formula  symmetry  system  theory  remark  result
orthorhombic Hf0.5Zr0.5O2(100) on amorphous SiO2  -  Zr atom (bonded to 6 O at 1.97 to 2.23 Å; 2.4 Å from the defect's centre; 3.8 Å into the orthorhombic Hf0.5Zr0.5O2 from the interface) at an O vacancy (charge +2; 5.9 Å into the orthorhombic Hf0.5Zr0.5O2 from the interface) in a stack  r2SCAN ΔSCF on HSE06 geometries  atoms' shifts narrowly missed their lab check; one small model of the interface; the alloy is an ordered stand-in  Zr 3d core-level binding energy shift, referenced to the mean line inside orthorhombic Hf0.5Zr0.5O2 without the defect 0.27 eV
monoclinic zirconium dioxide  P21/c, no. 14  nearest-neighbor Cl_O–Y_Zr pair, charge 0, on the O site with 3 Zr at 2.05 to 2.16 Å, atom: Zr with 6 O at 2.05 to 2.28 Å and 1 Cl at 2.44 Å, 2.4 Å from the defect  HSE06 ΔSCF on r2SCAN geometries  such values missed their lab check, which had only other elements  Zr 3d binding energy shift with respect to the pristine bulk 0.04 eV
Si(001)/SiO2/Hf0.5Zr0.5O2 stack  -  Zr atom (bonded to 6 O at 1.96 to 2.35 Å; 2.0 Å from the defect's centre; 0.3 Å into the amorphous SiO2 from the SiO2/Hf0.5Zr0.5O2 interface nearest the channel's lower face) at an O vacancy (charge 0; 0.1 Å into the amorphous SiO2 from the SiO2/Hf0.5Zr0.5O2 interface nearest the channel's lower face) in a stack  PBEsol ΔSCF on HSE06 geometries  atoms' shifts narrowly missed their lab check; one small model of the interface; without the defect, a final state kept from drawing electrons into an empty level; a final state kept from drawing electrons into an empty level  ΔEB(Zr 3d) relative to the same atom in the defect-free system -0.88 eV; initial-state Zr 3d binding energy shift relative to the same atom in the defect-free structure -0.37 eV; final-state contribution to the Zr 3d core-level shift relative to the same atom without the defect -0.51 eV
beta-gallium(III) oxide  -  nearest-neighbor Zn_Ga–Zr_Ga pair, charge 0, on the Ga site with 6 O at 1.94 to 2.07 Å, atom: Zr with 6 O at 1.97 to 2.23 Å, part of the defect  HSE06 ΔSCF on r2SCAN geometries  such values missed their lab check, which had only other elements  Zr 3d core-level binding energy shift relative to substitutional Zr on the Ga site in charge state +1 -0.58 eV